Computed values

amorphous SiO2 with 4.1 OH per nm², tricarbonyl(trimethylenemethane)ruthenium adsorbed on a full inhibitor layer of (dimethylamino)dimethyl(3,3,3-trifluoropropyl)silane (bound by SiMe2(C2H4CF3)(NMe2) + H* → SiC5H10F3* + C2H7N; 2.1 per nm²), less one molecule per cell,, 1.45 nm² cell | rev-vdW-DF2//r2SCAN+rVV10 (remark: not checked against measurements; one patch of a glass that a learned potential made; the slab has a lower form) | adsorption energy for molecular (undissociated) adsorption, negative if favorable -0.60 eV
TiN (100), bare, WOCl4 adsorbed on a full inhibitor layer of butanethiol (bound by BuSH → C4H9S* + ½ H2; 5.6 per nm²), 1.78 nm² cell | rev-vdW-DF2//r2SCAN+rVV10 (remark: not checked against measurements; the adsorbed precursor is ionized, so this holds only at about one per cell; the reference layer relaxed to a lower form) | adsorption energy for molecular (undissociated) adsorption, negative if favorable -0.65 eV
amorphous HfO2 with 6.7 OH·nm⁻² following the surface reaction O-H* + Ru(cymene)(chd) → O-Ru(cymene)(chd·H)*, H2 adsorbed, 1.19 nm² cell | optB88-vdW//r2SCAN+rVV10 (remark: not checked against measurements; one patch of a glass that a learned potential made) | adsorption energy for molecular (undissociated) adsorption, negative if favorable -0.15 eV
clean W(110), tetrakis(dimethylamido)hafnium adsorbed on a full inhibitor layer of dichlorodimethylsilane (bound by SiMe2Cl2 → SiC2H6* + 2 Cl*; 2.0 per nm²), 1.48 nm² cell | optB88-vdW//r2SCAN+rVV10 (remark: not checked against measurements; the inhibitors move aside, over an unknown barrier) | adsorption energy for molecular (undissociated) adsorption, negative if favorable -0.92 eV